Simulation summary

ordered Ga₀.₄Al₀.₆P₀.₆Sb₀.₄ (#160) by PBEsol (remark: without LO-TO splitting) -> highest-frequency Γ mode without LO–TO splitting 429 cm-1
ordered Si₀.₇₅Ge₀.₂₅O₂ (#47) by PET-OMat-S (machine-learned potential) -> atomic volume 8.5 Å³ per atom
Ga1 In1 O7 Zn4 (#194), uniaxially strained by +3% along [11̄00] by PBEsol -> strain energy 4.636 meV atom⁻¹, σ_uniaxial (tensile > 0) 4.301 GPa
Hf4 Mg3 N3 Zr2 (#2) by OFR2 (remark: doubtful: it includes the strain energy of another functional's geometry) -> energy of mixing ΔE_mix (reference states: MgZr₂N and MgHf₂N, both in space group C2/m) -1.623 meV atom⁻¹
ordered In₀.₅Al₀.₅As₀.₂₅P₀.₇₅ (#115) by r²SCAN -> bulk elastic modulus 76 GPa
ordered Cs₀.₅K₁.₅Te (#115) by B1WC -> theoretical min. direct gap 2.922 eV
YPt6Sb (P4/mmm) by PBEsol (remark: without LO-TO splitting) -> highest-frequency Γ mode without LO–TO splitting 210 cm-1
As1 Cr1 S4 (#12) by HSE06 -> net spin moment 0.47 μ_B/atom
Al4 N1 Sb3 (#121), uniaxially strained by +3% along [110] by MACE-MPA-0 (machine-learned potential) -> atomic volume 23.6 Å³ per atom
C1 Hf1 Sn1 Zr1 (#186) by PBEsol -> lowest zone-centre optic mode frequency (negative when imaginary) 58.96 cm-1, ab-plane electron-phonon resistivity at 300 K 14.18 μΩ·cm, c-axis ρe-ph at 300 K 25.34 μΩ·cm, e-ph coupling constant 0.374, conduction-electron mean free path at 300 K 9.688 nm
Fe2 Pd1 Pt1 (#123), (001)-plane biaxial strain: +2.4%, cell clamped out of plane by HISS (remark: doubtful: it relaxed to a cell whose proportions differ from the given one's by over 8%) -> theoretical band gap Eg 0.00 eV
Sc2AsTe (R-3m) by r²SCAN -> lowest zone-centre optic mode frequency (negative when imaginary) 123.1 cm-1
ZrGeO4 (Cmmm), +1.5% biaxial strain in the (001) plane by r²SCAN -> strain energy 5.415 meV atom⁻¹, mean in-plane stress σ∥ (positive = tensile) 5.543 GPa
Au3 S3 Ta1 Te1 (#160) by BEEF-vdW -> theoretical band gap Eg 0.71 eV
Y3AlSb4 (R3m) by r²SCAN -> conduction-band effective mass 0.14 m_e
BaRaSe2 (Pmmm), 3 + 3 superlattice by PBEsol -> total (electronic + ionic) dielectric constant 14.1
ZrSiC2 (P3m1) by PBEsol on HSE06 bands+SOC (remark: doubtful) -> μh,c (300 K) 5.524 cm² V⁻¹ s⁻¹, μh,⊥ (⊥ to strained plane, T = 300 K) 5.524 cm² V⁻¹ s⁻¹
Pt2Mo-type VNi₂, (001)-plane biaxial strain: -1.6% by LDA -> average DOS within approximately ±0.2 eV of the Fermi level 0.810 states/eV per atom, average Fermi velocity 3.625 10⁵ m/s
LiBaSrCuO4 (Pmmm) by r2SCAN+rVV10 (remark: doubtful) -> conduction-band effective mass 1.36 m_e
NbNi6Si (P-6m2), on the lattice of NbNi6Ga by r2SCAN+rVV10 -> theoretical band gap Eg 0.00 eV
Ti3FeAl4 (P4/mmm), on the lattice of Mn3FeAl4 by PET-OMat-S (machine-learned potential) (remark: doubtful: it relaxed to a cell whose proportions differ from the given one's by over 8%; without LO-TO splitting) -> highest-frequency Γ mode without LO–TO splitting 427 cm-1
Al1 O6 Sr2 V1 (#225) by PBEsol -> bulk elastic modulus 186 GPa
OsGa (Pm-3m) by MS-PBEl -> atomic volume 13.7 Å³ per atom
As1 Cd1 In1 S1 (#160) by PBEsol (remark: without LO-TO splitting) -> highest-frequency Γ mode without LO–TO splitting 271 cm-1